Within r2SCAN, UCs$_2$Se$_4$ [I4/mmm] is found to have a crystallographic density D$_x$ of 5.098 g/cm^3, an average nearest-neighbor distance ⟨d$_{NN}$⟩ of 2.960 Å, a lattice parameter along the a axis of 5.449 Å, a c of 17.99 Å and an average distance from the Se site to its first coordination shell of 2.683 Å.

Within evGW0@r²SCAN, Al$_4$GaBP$_6$ [Cm] (uniaxial [010] strain of +3%) is found to have a calculated bandgap energy of 1.92 eV.

Within PET-OMAD-S (machine-learned potential), gamma-MoC [P$\bar{6}$m2] is found to have a volume of 10.2 Å³/atom.

Within OFR2, Cu$_2$LiMg$_3$ [P4/mmm] is found to have a calculated bandgap energy of 0.00 eV.

CuCo$_3$Ta$_2$ [R$\bar{3}$m] was studied in r2SCAN, where its volume equals 12.6 Å³/atom.

Within HSE06, NiPt$_4$Fe$_5$ [Pmmm] ((001) biaxial strain, ε = +1.2%) is found to have a magnetic moment per atom of 1.86 Bohr magnetons per atom.

NpMn2 [Fd-3m] was studied in PBEsol (remark: doubtful), where its formation energy per atom equals 0.16 eV/atom.

Within rSCAN, hexagonal WC [P-6m2] is found to have a formation energy per atom of -0.26 eV/atom. Experimentally, it has a formation enthalpy of -40.041 kJ/mol (298 K).

ZrNaPO$_5$ [C2/c] was studied in PBEsol, where its volume equals 12.8 Å³/atom.

CH$_7$N$_7$O$_4$ [Pc] (under an applied pressure of 1 GPa) was studied in HSE06+D3(BJ), where its calculated smallest valence-to-conduction band gap at the same k-point equals 3.921 eV.

Within PET-OMat-S (machine-learned potential), Zn$_5$Cd$_2$S$_7$ [R3m] is found to have a volume of 21.8 Å³/atom.

Within SevenNet-l3i5 (machine-learned potential), GdCuAl4Ge2 [R-3m] is found to have a formation energy per atom of -0.38 eV/atom.

Within HSE06+D3, Xe [P63/mmc] (-3.6% biaxial strain in the (0001) plane, other dimensions held) is found to have a calculated bandgap energy of 7.36 eV. Experimentally, unstrained Xe (fcc, Fm-3m) has a band gap of 9.3 eV.

Fe$_{13}$Ge$_3$ [Pm$\bar{3}$m] (uniaxial [111] strain of +3%, laterally clamped) was studied in PET-OMat-S (machine-learned potential), where its E$_{strained}$ − E$_{unstrained}$ equals 8.342 meV atom⁻¹ and its uniaxial stress σ (positive in tension) equals 7.161 GPa.

Within rVV10, C$_5$H$_{10}$N$_2$O$_7$P$_2$ [P$\bar{1}$] (under an applied pressure of 6 GPa) is found to have a calculated smallest valence-to-conduction band gap at the same k-point of 4.670 eV.

Within vdW-DF3-opt2, Ag$_2$LiPt$_5$ [I4/mmm] is found to have a N(E) within ~0.2 eV of E$_F$ of 0.633 states/eV per atom.

Within PET-MAD-S 1.6+D3(BJ) (machine-learned potential), Ge3Si3N8 [R3] (-1.5% biaxial strain in the (0001) plane) is found to have an E$_{strained}$ − E$_{unstrained}$ of 8.305 meV atom⁻¹ and an average in-plane stress (tensile positive) of -8.771 GPa.

NbSr$_2$AlO$_6$ [P4/mmm] was studied in r2SCAN, where its formation energy per atom equals -3.29 eV/atom.

Within PBEsol, BiSn$_3$ [I$\bar{4}$2d] is found to have a formation energy per atom of -0.01 eV/atom.

Within MACE-MPA-0 (machine-learned potential), TaYBa$_2$O$_6$ [P4/mmm] (remark: without LO-TO splitting) is found to have an ω$_{max}$(Γ) of 771 cm-1.

Within PBEsol, PtLaO$_4$ [P$\bar{1}$] (cell parameters taken from LaNiO$_4$) is found to have an average nearest-neighbor distance ⟨d$_{NN}$⟩ of 1.838 Å and an average of the 4 shortest interatomic distances from the Pt site of 1.917 Å.

WO3 [P-421m] was studied in LAK (remark: doubtful), where its hole effective mass (harmonic mean over directions) equals 1.661 m₀.

Within HSE06, VTlN$_2$ [Fd$\bar{3}$m] is found to have a Voigt-Reuss-Hill Poisson ratio ν$_{VRH}$ of 0.384, a polycrystalline longitudinal sound velocity of 4.920 km s⁻¹, a transverse elastic wave velocity in the polycrystal of 2.138 km s⁻¹ and a θ$_D$^el of 278.9 K.

Within r2SCAN, Al7AsSb6 [I-4m2] is found to have a hole effective mass (harmonic mean over directions) of 0.217 m₀.